Simulation summary

r²SCAN gives tetragonal Ba₂In₃GaAl₄ (space group P4̄m2) a ΔEf of -0.4 eV per atom.
r2SCAN+U predicts that monoclinic CoP₄O₁₁ (space group P2₁/c) has a ΔEf of -2.2 eV per atom.
r²SCAN gives orthorhombic LiMnHfS₄ (space group Imma) a ΔEf of -1.4 eV per atom.
r2SCAN+rVV10 predicts that monoclinic MgSc₂I₆ (space group C2/m) has a ΔEf of -1.3 eV per atom.
r2SCAN+rVV10 gives triclinic C₁₄H₁₀O₂N₂Cl₂ (space group P1̄) a ΔEf of -0.1 eV per atom.
r2SCAN+U predicts that monoclinic CdFe₂AsO₄ (space group C2/c) has a ΔEf of -1.1 eV per atom.
r²SCAN predicts that tetragonal Co₄Ni₁₅Ir (space group P4/mmm) has a ΔEf of 0.0 eV per atom.
r2SCAN+rVV10 predicts that rhombohedral Pd₃IrSe₈ (space group R3̄m) has a ΔEf of -0.3 eV per atom.
r2SCAN+rVV10 predicts that monoclinic C₁₀H₁₀ClNO (space group P2₁) has a ΔEf of -0.2 eV per atom.
r²SCAN predicts that rhombohedral CuAgGa₂ (space group R3m) has a ΔEf of 0.0 eV per atom.
r2SCAN+rVV10 gives SrCa2BiN (space group P4/mmm) a ΔEf of -1.2 eV per atom.
r²SCAN predicts that tetragonal Tm₂Cu₂In (space group P4/mbm) has a ΔEf of -0.5 eV per atom.
r²SCAN gives monoclinic NaPbPdO₄ (space group C2/c) a ΔEf of -1.0 eV per atom.
r²SCAN predicts that Sr2Cu3Ga4Ge (space group P-4m2) has a ΔEf of -0.3 eV per atom.
r²SCAN predicts that cubic Y₄PdAg (space group F4̄3m) has a ΔEf of -0.4 eV per atom.
r²SCAN gives orthorhombic Li₄Ba₂GeSi (space group Pmm2) a ΔEf of -0.4 eV per atom.
r²SCAN predicts that LiP4N7 (space group C2/c) has a ΔEf of -0.6 eV per atom.
r²SCAN gives Ru2VIn (space group P4/mmm) a ΔEf of -0.3 eV per atom.
r²SCAN predicts that Ba2CuGa (space group P21/m) has a ΔEf of -0.2 eV per atom.
r2SCAN+rVV10 predicts that trigonal BaLaAgCl₆ (space group P3̄1c) has a ΔEf of -2.3 eV per atom.
r²SCAN gives tetragonal Pa₃Pu₂O₉ (space group I4̄m2) a ΔEf of -3.7 eV per atom.
r2SCAN+rVV10 predicts that orthorhombic SbSe (space group Imm2) has a ΔEf of -0.1 eV per atom.
r2SCAN+rVV10 gives tetragonal La₄Sb₂O (space group I4/mmm) a ΔEf of -1.7 eV per atom.
r²SCAN gives orthorhombic HfMn₅Al₇ (space group Imm2) a ΔEf of -0.3 eV per atom.